Mn$_3$Rh$_4$Sb in I4/mmm, no. 139 by r2SCAN meta-GGA => CIELAB lightness L* 76, CIELAB red-green coordinate a* -2, b* value 7, CIELAB chroma C* 7
TiV2Rh in F-43m by r2SCAN meta-GGA => CIELAB lightness L* 84, CIELAB red-green coordinate a* -7, b* value 3, CIELAB chroma C* 7
Ag4AuZn2 in Pbam by r2SCAN meta-GGA => CIELAB lightness L* 91, CIELAB red-green coordinate a* 1, b* value 6, CIELAB chroma C* 6
ZrGaH in Pnma by r2SCAN meta-GGA => CIELAB lightness L* 77, CIELAB red-green coordinate a* -1, b* value 2, CIELAB chroma C* 2
Rh2IrAl3 in P4/mmm by r2SCAN meta-GGA => CIELAB lightness L* 72, CIELAB red-green coordinate a* 2, b* value 4, CIELAB chroma C* 4
IrLaPRhSn in P4/nmm, no. 129 by r2SCAN meta-GGA => CIELAB lightness L* 75, CIELAB red-green coordinate a* -1, b* value 6, CIELAB chroma C* 6
Ga$_3$RhRu$_2$Sc$_3$ in P-62m, no. 189 by r2SCAN meta-GGA => CIELAB lightness L* 75, CIELAB red-green coordinate a* 1, b* value -2, CIELAB chroma C* 2
LaCeSi in I4/mmm by r2SCAN meta-GGA => CIELAB lightness L* 78, CIELAB red-green coordinate a* -2, b* value 2, CIELAB chroma C* 3